Calculated properties

compound	system	theory	remark	result
Ta(110) with 0.8 Br per nm² on its terrace	etch step *TaBr3 + *Br → TaBr4(g) (the Ta is an adatom, and takes Br from the terrace), 1.23 nm² cell	RPBE//r2SCAN+rVV10	not checked against measurements	reaction energy to the most stable adsorbed product state found 0.49 eV
amorphous Ga-Zn mixed oxide with a molar Ga-to-Zn ratio of 2:1	Zn atom (bonded to 4 O and 1 H; to 5 O without the defect; 1.82 Å from the defect) at an O vacancy holding two H (charge 0; as two H on metals; the missing O was bonded to 2 Ga and 1 Zn; nearest metals Ga at 1.7 Å, Ga at 1.9 Å, Zn at 2.0 Å, Zn at 3.0 Å and Ga at 3.1 Å)	DFT (r2SCAN)	such values missed their lab check; a learned potential made the glass	⁶⁷Zn quadrupolar coupling constant C_Q 26.6 MHz; EFG tensor asymmetry 0.47